Simulation summary

Q: What does r²SCAN ΔSCF on r²SCAN+rVV10 geometries give for an N atom (bonded to H and 2 C, and to Ga of the surface; donating an H bond to O) of intact adsorbed HNMe2 on amorphous InGaZnO₄ surface with OH at an areal density of 6.9 nm⁻² (0.86 nm⁻² coverage) (remark: its lab check passed, but had no case like this; one small patch, and a learned potential made the glass; the surface is metastable, as it has a lower form)?
A: The N 1s XPS binding energy referred to the vacuum level of the surface before adsorption and calibrated to a single measured peak is 405.03 eV.

Task: estimate the r²SCAN+rVV10 result for O-deficient, Mg-doped monoclinic Hf₀.₅Zr₀.₅O₂ (P21/c), 3.12% of cation sites holding Mg and 1.56% of O sites empty for charge neutrality (in-plane lattice fixed to the polar phase's (111) plane at +1% biaxial strain, most stable orientation of this phase, one Zr₁₆Hf₁₅MgO₆₃ special quasirandom structure).
Answer: crystal density 8.099 g/cm^3 and effective polar phonon frequency 341 cm-1

Q: What does HSE06 ΔSCF on r²SCAN+rVV10 geometries give for a C atom (in C12H33HfN4; bonded to 3 H and C; C-C 1.51 Å) of reacted Hf(NEtMe)4 (turned into C12H33HfN4 (with H from the slab, on O)) on OH-terminated α-quartz SiO₂(0001) with 9.7 OH nm⁻² as geminal silanols (0.70 nm⁻² coverage) (remark: its lab check passed, but had no case like this; other products may be lower)?
A: The C 1s XPS binding energy referred to the vacuum level of the surface before adsorption and calibrated to a single measured peak is 290.69 eV.

Q: What does HSE06 give for Ga on Al's site in alpha-Al2O3 in R-3c (charge +1, spin 1/2, about C1 symmetry, nucleus: Al with 6 O at 1.83 to 2.03 Å, 2.03 Å from the atom with the most spin)?
A: The ²⁷Al quadrupolar coupling constant is 3.73 MHz, the η is 0.38, the atomic spin population (Voronoi partitioning) is -0.004 electrons, the atomic s spin population ρs (PAW sphere) is -0.001 electrons, the site-projected net spin of p character (PAW sphere) is -0.002 electrons and the d-orbital spin population in the atom's PAW sphere is -0.001 electrons.

Q: What does PBE0-D3(BJ)//ωB97X-D3(BJ) give for dissociative electron attachment to gas-phase SiH₃(CF₃) yielding H⁻ and SiH₂(CF₃) (remark: not checked against measurements)?
A: The 0 K thermochemical threshold energy is 3.17 eV.

Task: estimate the scalar-relativistic PBE0 result for the phosphorus–indium neutral-atom pair in isolation (lowest-energy electronic solution found, head-on encounter, energy as ECM) (remark: not checked against measurements).
Answer: distance of closest approach r0 at E = 1000 eV 0.556 Å and distance of closest approach r0 at E = 3000 eV 0.377 Å

Q: What does r²SCAN on r²SCAN+rVV10 geometries give for the reaction Si-N + H2S → Si-SH + H-N of one molecule with one Si-N bond in amorphous SiN:H network in which H makes up 20% of the atoms (Si₄₄N₆₂H₂₆ cell) (mean value for 3 representative bonds) (remark: the same calculation in r2SCAN+rVV10 missed its lab check on reaction energies; the glass is a bond-switching model; many such bonds gave no path; at some sites the attacked bond doesn't fully break; at some sites it includes a lasting rearrangement of the glass)?
A: The overall reaction energy from the free gas molecule and guest-free glass to the product (negative if downhill) is 2.50 eV.

Q: What does rev-vdW-DF2 give for SiF₄ on Si-precovered Mo(110) (14.3 Si/nm²) (surface cell area 1.12 nm²)?
A: The net adsorbate charge (Bader partitioning of the electron density) is -0.05 e, the work function change upon adsorption, ΔΦ is 0.02 eV and the highest harmonic wavenumber of the adsorbate is 979 cm-1.

Q: What does RPBE//rev-vdW-DF2 give for the reaction Hdmap* → dmap* + H* on Cu(111) (Hdmap: 1-dimethylamino-2-propanol, dmap: 1-dimethylamino-2-propoxide) (remark: not checked against measurements)?
A: The energy of reaction with all species adsorbed separately is 0.12 eV.

Q: What does r2SCAN give for Co at the symmetric [12̄10] tilt grain boundary with (101̄1) boundary plane in hcp Ru (replacing Ru at the most open boundary site, coverage of one solute atom per 0.66 nm²) (remark: this method missed its lab check)?
A: The impurity segregation energy with respect to the substitutional position in bulk Ru (negative = attractive) is 0.10 eV.

Q: What does PBEsol on HSE06 geometries give for C on O's site next to N on O's site in monoclinic HfO2 in P21/c (charge 0, spin 1/2, on the O site with 4 Hf at a mean 2.20 Å and the O site with 3 Hf at a mean 2.08 Å, about C1 symmetry) (remark: this charge is never the stable one)?
A: The spin population summed over all C atoms is 0.53 electrons, the spin population summed over all Hf atoms is 0.15 electrons, the spin population summed over all N atoms is 0.16 electrons and the spin population summed over all O atoms is 0.16 electrons.

Q: What does RPBE-D3//r²SCAN+rVV10 give for HCl adsorbed on bare rutile TiO2(110) (coverage 0.87 per nm², reacted: split into Cl (on Ti) and H (on O), 1 Cl-H bond opened) (remark: not checked against measurements; depends on the slab's thickness)?
A: The ΔE_ads, reactive, from the gas phase (exothermic < 0) is -1.27 eV.

Task: estimate the ωB97M-V//ωB97X-D3(BJ) result for gaseous BCl(NH2)2 (name: diaminochloroborane) (remark: not checked against measurements).
Answer: AIE 9.63 eV

Q: What does LDA give for ZrO₂ (T phase, P42/nmc symmetry) (εxx = εyy = -1% referred to the polar phase's (001) plane, this phase's own lowest-energy orientation) (remark: the same calculation in r2SCAN+rVV10 missed its lab check)?
A: The energy difference from the polar Pca2_1 film, E − E_film(Pca2_1) is 9.9 meV per formula unit.

Task: estimate the transition-state theory on RPBE//r²SCAN+rVV10 result for the etch step (*Si)2(*SiH)Si(OH) + HF(g) → (*Si)2(*SiH)SiF + H2O(g) (HF replacing OH) on (2×1)-reconstructed Si(100) with OH/H-capped dimers (one of each per dimer), every OH on the same side of the row (1.18 nm² surface cell) (remark: r2SCAN+rVV10 missed its lab check on barriers).
Answer: log10 of the rate of passing over the activation barrier in s⁻¹ per available site, gas reactant at 1 Torr, 25 °C -8.2, log10 of the rate of passing over the activation barrier in s⁻¹ per available site, gas reactant at 1 Torr, 250 °C -3.9, log10 of the rate of passing over the activation barrier in s⁻¹ per available site, gas reactant at 1 Torr, 600 °C -1.5, log10 of the rate coefficient in s⁻¹ for crossing the activation barrier from the adsorbed state, 25 °C -4.7, log10 of the rate coefficient in s⁻¹ for crossing the activation barrier from the adsorbed state, 250 °C 2.5 and log10 of the rate coefficient in s⁻¹ for crossing the activation barrier from the adsorbed state, 600 °C 6.2

Q: What does r²SCAN + Landauer transport give for Ta at the Σ5 (210)[001] symmetric tilt grain boundary in fcc Ir (substituting for Ir, 3.03 solute atoms per nm²) (remark: this method missed its lab check on pure metals' clean boundaries; may not be converged)?
A: The impurity-induced excess boundary resistance (resistance × area) is 0.216 fΩ m², the specific resistance is 0.672 fΩ m², the average electron reflection coefficient is 57.9 % and the ballistic Landauer conductance per unit area is 0.8622 ×10¹⁵ S/m².

Q: What does HSE06 give for a Cu atom occupying an In lattice site (CuIn) in bixbyite indium oxide (charge 0, spin 1, on the In site with 6 O at a mean 2.18 Å, about S6 symmetry, nucleus: O with 4 In at 2.14 to 2.21 Å, 4.52 Å from the atom with the most spin, mean of 6 alike)?
A: The smallest-magnitude principal value of the ¹⁷O hyperfine tensor is 0.14 MHz, the intermediate-magnitude principal value of the ¹⁷O hyperfine tensor is 0.25 MHz, the oxygen-17 hyperfine interaction tensor eigenvalue farthest from zero is -2.04 MHz and the core spin-polarisation contribution to A_iso(¹⁷O) is 0.56 MHz.

Task: estimate the DD-PBE0 on HSE06 geometries result for C on B's site in BN in F-43m (charge 0, spin 1/2, about C3v symmetry, nucleus: C with 3 N at 1.46 Å, part of the defect and with the most spin) (remark: this charge is never the stable one).
Answer: ¹³C isotropic hyperfine parameter a_iso 200 MHz, axial component b of the carbon-13 hyperfine tensor (A∥ = a + 2b) 70.9 MHz and atomic spin population (Voronoi partitioning) 0.548 electrons

Task: estimate the r²SCAN+rVV10 result for wurtzite Al0.75Sc0.25N with Mg on 8.33% of the cation sites and Si on 8.33% of the cation sites (stress-free, one quasi-random Al28Sc12Si4Mg4N48 cell).
Answer: effective coordination number of aluminum 3.9, d_mean(Al), bond length 1.897 Å, effective coordination number of silicon 3.9, d_mean(Si), bond length 1.778 Å, effective coordination number of scandium 4.0 and d_mean(Sc), bond length 2.077 Å

Q: What does HSE06 give for V_O in a-In-Ga-Zn-O (In:Ga:Zn = 10:1:1) (177-atom cell, configuration 6) (remark: a learned potential made the glass; not checked against measurements; corrected for the glass's own relaxation)?
A: The effective long-range hopping barrier with the deepest site as energy zero, charge +2 is 1.03 eV.

Q: What does r2SCAN give for InP in F-43m (in tension along [211], other stresses relaxed)?
A: The lateral strain ε_lat parallel to [011̄] at 1% axial extension is -0.3 %, the lateral strain ε_lat parallel to [011̄] at 2.5% axial extension is -0.9 %, the lateral strain ε_lat parallel to [011̄] at 5% axial extension is -1.6 %, the lateral strain ε_lat parallel to [011̄] at 7.5% axial extension is -2.2 %, the lateral strain ε_lat parallel to [011̄] at 10% axial extension is -2.7 % and the lateral strain ε_lat parallel to [011̄] at 12.5% axial extension is -3.1 %.

Task: estimate the PBEsol ΔSCF on r²SCAN geometries result for a P atom occupying a Si lattice site (PSi) in 4H-silicon carbide (4H polytype, charge +1, on the Si site with 4 C at 1.88 to 1.89 Å, atom: Si with 4 C at 1.87 to 1.92 Å, 3.1 Å from the defect) (remark: such values missed their lab check; the frozen core may make Si's shifts 10 to 20% too large).
Answer: silicon 2p core-electron binding energy minus its value at the same site in the defect-free lattice 0.48 eV and Si 2p core-level binding energy shift relative to the average over Si sites in the perfect crystal 0.46 eV

Task: estimate the PBE0-D3(BJ) result for gaseous ZnMe(SiMe3).
Answer: Zn-C internuclear separation (center-ligand) 1.945 Å, Zn-Si internuclear separation (center-ligand) 2.372 Å, q_IAO of the central Zn 1.02 e and Bader charge of the central Zn atom 0.49 e

Q: What does HSE06-D3(BJ)//r²SCAN+rVV10 give for the reaction NH3(g) + Cl* → NH2* + HCl(g) (exchange with a surface group; the molecule's H atom bonds to the surface group's Cl atom, and the rest of the molecule stays on the surface) at a surface Ga atom on otherwise H-covered GaN(0001) (H on three top atoms in four, a neighbouring Ga bears H, 1.05 nm² cell) (remark: not checked against measurements)?
A: The ΔE_ads before reaction (negative if bound) is -2.17 eV and the energy of reaction between isolated reactants and isolated products is 0.77 eV.